{"formula": "ZnSbO2Cl", "sg": "P21/m, no. 11", "xc": "r2SCAN+rVV10", "shear modulus [GPa]": 27, "Young's modulus [GPa]": 70}
{"formula": "lithium niobate-type magnesium metatitanate", "xc": "r2SCAN+rVV10", "shear modulus [GPa]": 92, "Young's modulus [GPa]": 237}
{"formula": "Cu2SiSe3", "sg": "Cc, no. 9", "xc": "r2SCAN+rVV10", "shear modulus [GPa]": 32, "Young's modulus [GPa]": 83}
{"formula": "IrZnIn", "sg": "Pmmm", "xc": "r2SCAN meta-GGA", "shear modulus [GPa]": 59, "Young's modulus [GPa]": 155}